formula, symmetry, system, method, result
N3TaZn2, Cmc2_1, -, "AMSET without the carriers' screening of phonons (r2SCAN's bands fitted to HSE06's, with spin-orbit coupling)", "POP share of the total electron scattering rate at 900 K (pure crystal) 98 %; n-type power factor anisotropy at 900 K (AMSET, best-axis peak over worst-axis value at the same doping) 9.9; maximum n-type power factor along the best axis at 900 K (AMSET) 18.8 μW/(cm K²); n-type electrical conductivity from AMSET at a carrier density of 10¹⁹ cm⁻³ and T = 900 K 9 S/cm; μ_n from AMSET at 900 K and 10¹⁹ electrons/cm³ 6 cm² V⁻¹ s⁻¹"
Ag2MgSiS4, I-42m, -, "AMSET without the carriers' screening of phonons (r2SCAN's bands fitted to HSE06's, with spin-orbit coupling)", "POP share of the total electron scattering rate at 900 K (pure crystal) 91 %; n-type power factor anisotropy at 900 K (AMSET, best-axis peak over worst-axis value at the same doping) 1.1; maximum n-type power factor along the best axis at 900 K (AMSET) 4.8 μW/(cm K²); n-type electrical conductivity from AMSET at a carrier density of 10¹⁹ cm⁻³ and T = 900 K 48 S/cm; μ_n from AMSET at 900 K and 10¹⁹ electrons/cm³ 30 cm² V⁻¹ s⁻¹"
Mg3Se2S, Cc, -, "AMSET without the carriers' screening of phonons (r2SCAN's bands fitted to HSE06's, with spin-orbit coupling)", "POP share of the total electron scattering rate at 900 K (pure crystal) 96 %; n-type power factor anisotropy at 900 K (AMSET, best-axis peak over worst-axis value at the same doping) 1.2; maximum n-type power factor along the best axis at 900 K (AMSET) 4.7 μW/(cm K²); n-type electrical conductivity from AMSET at a carrier density of 10¹⁹ cm⁻³ and T = 900 K 42 S/cm; μ_n from AMSET at 900 K and 10¹⁹ electrons/cm³ 26 cm² V⁻¹ s⁻¹"
kesterite-type Ag2GeS4Zn, -, "temperature: 900, bands: hse06, carriers: electrons, doping: 19", "AMSET without the carriers' screening of phonons (r2SCAN's bands fitted to HSE06's, with spin-orbit coupling)", "POP share of the total electron scattering rate at 900 K (pure crystal) 91 %; 1/τ_POP (electrons, pure crystal, 900 K) 122.6 per ps; n-type Seebeck coefficient S (10¹⁹ cm⁻³, 900 K, AMSET) -242 μV K⁻¹"
AgInSnSe4, I-4, -, "AMSET without the carriers' screening of phonons (r2SCAN's bands fitted to HSE06's, with spin-orbit coupling)", "POP share of the total electron scattering rate at 900 K (pure crystal) 95 %; n-type power factor anisotropy at 900 K (AMSET, best-axis peak over worst-axis value at the same doping) 1.4; maximum n-type power factor along the best axis at 900 K (AMSET) 6.2 μW/(cm K²); n-type electrical conductivity from AMSET at a carrier density of 10¹⁹ cm⁻³ and T = 900 K 111 S/cm; μ_n from AMSET at 900 K and 10¹⁹ electrons/cm³ 69 cm² V⁻¹ s⁻¹"
ordered Mg0.8Cd0.2Se, P3m1, -, "AMSET without the carriers' screening of phonons (r2SCAN's bands fitted to HSE06's, with spin-orbit coupling)", "POP share of the total electron scattering rate at 900 K (pure crystal) 95 %; n-type power factor anisotropy at 900 K (AMSET, best-axis peak over worst-axis value at the same doping) 70.6; maximum n-type power factor along the best axis at 900 K (AMSET) 2.9 μW/(cm K²); n-type electrical conductivity from AMSET at a carrier density of 10¹⁹ cm⁻³ and T = 900 K 32 S/cm; μ_n from AMSET at 900 K and 10¹⁹ electrons/cm³ 20 cm² V⁻¹ s⁻¹"
chalcopyrite BeP2Sn, -, -, "AMSET without the carriers' screening of phonons (r2SCAN's bands fitted to HSE06's, with spin-orbit coupling)", "POP share of the total electron scattering rate at 900 K (pure crystal) 86 %; n-type power factor anisotropy at 900 K (AMSET, best-axis peak over worst-axis value at the same doping) 1.1; maximum n-type power factor along the best axis at 900 K (AMSET) 69.2 μW/(cm K²); n-type electrical conductivity from AMSET at a carrier density of 10¹⁹ cm⁻³ and T = 900 K 74 S/cm; μ_n from AMSET at 900 K and 10¹⁹ electrons/cm³ 46 cm² V⁻¹ s⁻¹"
chalcopyrite As2MgSn, -, "temperature: 900, bands: hse06, carriers: electrons, doping: 19", "AMSET without the carriers' screening of phonons (r2SCAN's bands fitted to HSE06's, with spin-orbit coupling)", "POP share of the total electron scattering rate at 900 K (pure crystal) 93 %; 1/τ_POP (electrons, pure crystal, 900 K) 37.7 per ps; n-type Seebeck coefficient S (10¹⁹ cm⁻³, 900 K, AMSET) -170 μV K⁻¹"